A C atom (in C6H19GaN3; bonded to 3 H and N; C-N 1.44 Å; one of 4 alike) of reacted Ga(NMe2)3 (turned into C6H19GaN3 (with H from the slab, on O)) on α-cristobalite SiO2 (101) with silanol number α_OH = 4.9 nm⁻² (single silanols) (coverage = 0.61/nm2) was studied in PBEsol ΔSCF on r²SCAN+rVV10 geometries (remark: not checked against measurements; other products may be lower), where its core-level C 1s binding-energy shift (relative to C bonded to 3 H and N in gaseous Ga(NMe2)3) equals 0.27 eV. A C atom (in a molecule with no bond to the surface; bonded to 2 C and S) of intact adsorbed PhSH on a-Al2O3 (7.2 OH/nm²) (coverage = 0.90/nm2) was studied in r²SCAN ΔSCF on r²SCAN+rVV10 geometries (remark: not checked against measurements; one small patch, and a learned potential made the glass; the surface is metastable, as it has a lower form), where its core-level C 1s binding-energy shift (relative to C bonded to 2 C and S in gaseous PhSH) equals -0.13 eV, its initial-state part of the C 1s shift (relative to C bonded to 2 C and S in gaseous PhSH) equals 0.71 eV and its final-state (screening) part of the C 1s shift (relative to C bonded to 2 C and S in gaseous PhSH) equals -0.84 eV. Within RPBE ΔSCF on r²SCAN+rVV10 geometries, a C atom (bonded to O and S, and to Ir of the surface) of intact adsorbed COS on bare Ir(111) surface (coverage = 0.98/nm2) (remark: not checked against measurements; at best metastable, as a reacted form is lower) is found to have a C 1s BE shift (adsorbate-free surface WF added, ref. C bound to O and S in COS gas) of -3.41 eV. Within PBEsol ΔSCF on r²SCAN+rVV10 geometries, a C atom (in C5H7O2; bonded to 3 H and C; one of 2 alike) of reacted acetylacetone (enol) (split into C5H7O2 (on Hf) and H (on O)) on hydroxylated monoclinic HfO2 (-111) facet with 2.3 terminal OH and 2.3 μ-OH groups per nm² (coverage = 0.76/nm2) (remark: not checked against measurements; other products may be lower) is found to have a ΔBE(C 1s) vs. C bonded to 3 H and C in Hacac(g) (heavy neighbor at 1.50 Å) of -0.57 eV. Within r²SCAN ΔSCF on r²SCAN+rVV10 geometries, a C atom (in C5H11O2; bonded to 3 H and C; one of 3 alike) of reacted tBuCOOH (turned into C5H11O2 (with H from the slab, on Si)) on dimerized (100) surface of Si0.5Ge0.5 with (2×1) periodicity and one hydrogen atom adsorbed on each dimer atom (coverage = 0.82/nm2) (remark: not checked against measurements; one random arrangement of the alloy; other products may be lower) is found to have a core-level C 1s binding-energy shift (relative to C bonded to 3 H and C in gaseous tBuCOOH) of -0.96 eV, an initial-state part of the C 1s shift (relative to C bonded to 3 H and C in gaseous tBuCOOH) of 0.09 eV and a final-state (screening) part of the C 1s shift (relative to C bonded to 3 H and C in gaseous tBuCOOH) of -1.05 eV. A C atom (bonded to H and C, and to Si and Co of the surface; one of 2 alike) of intact adsorbed C2H2 on bare CoSi2(111), ending in a Si-Co-Si trilayer (coverage 0.91 per nm²) was studied in RPBE ΔSCF on r²SCAN+rVV10 geometries (remark: not checked against measurements), where its C 1s core-level shift relative to C bonded to H and C in gas-phase C2H2 (adsorbate-free surface's work function added) equals -2.85 eV. A C atom (in C4F5; bonded to F and 2 C, and to Si of the surface) of reacted hexafluorobutadiene (split into C4F5 (on Ni and Si) and F (on Si)) on bare NiSi(010), in the setting Pnma, whose b is the shortest axis (coverage 0.89 per nm²) was studied in PBEsol ΔSCF on r²SCAN+rVV10 geometries (remark: not checked against measurements; the thin slab distorts; the surface is metastable, as it has a lower form; other products may be lower), where its core-level C 1s binding-energy shift (relative to C bonded to 2 C and F in gaseous C4F6, after adding the adsorbate-free surface's work function) equals -3.51 eV. Within RPBE ΔSCF on r²SCAN+rVV10 geometries, a C atom (in C6H17N3Si; bonded to 3 H and N; C-N 1.45 Å) of reacted SiH(NMe2)3 (split into C6H18N3Si (on W) and H (on W)) on bare W(110) (coverage 0.88 per nm²) (remark: not checked against measurements; other products may be lower; the hole is probably overscreened in this small cell) is found to have a C 1s core-level shift (CLS) referenced to C with 3 H and one N as bonded neighbors in the free SiH(NMe2)3 molecule, corrected by adding the work function of the adsorbate-free surface of -0.74 eV. A C atom (bonded to 3 H and C; one of 2 alike) of intact adsorbed iPrOH on bare Si(100) slab with p(2×2) dimer buckling (coverage = 0.85/nm2) was studied in PBEsol ΔSCF on r²SCAN+rVV10 geometries (remark: not checked against measurements), where its core-level C 1s binding-energy shift (relative to C bonded to 3 H and C in gaseous iPrOH) equals -0.14 eV. Within PBEsol ΔSCF on r²SCAN+rVV10 geometries, a C atom (bonded to H and 2 C) of intact adsorbed aniline on bare RuAl(110) (coverage 1.00 per nm²) (remark: not checked against measurements) is found to have a C 1s XPS chemical shift, vacuum-referenced by adding the adsorbate-free surface's work function, with respect to C bound to H and 2 C in gas-phase aniline (1.39 and 1.40 Å from its heavy neighbours) of -0.75 eV. Within PBEsol ΔSCF on r²SCAN+rVV10 geometries, a C atom (bonded to H and 2 C, and to Mo of the surface; C-C 1.43 to 1.45 Å, C-surface Mo 2.53 Å; one of 3 alike) of intact adsorbed benzaldehyde on bare Mo(110) surface (coverage = 0.89/nm2) (remark: not checked against measurements) is found to have a core-level C 1s binding-energy shift (relative to C bonded to H and 2 C in gaseous benzaldehyde, 1.38 and 1.40 Å from its heavy neighbours, after adding the adsorbate-free surface's work function) of -1.26 eV. Within PBEsol ΔSCF on r²SCAN+rVV10 geometries, a C atom (bonded to 3 H and C) of intact adsorbed EtOH on bare Rh(111) surface (coverage = 1.01/nm2) (remark: not checked against measurements) is found to have a core-level C 1s binding-energy shift (relative to C bonded to 3 H and C in gaseous EtOH, after adding the adsorbate-free surface's work function) of -1.08 eV.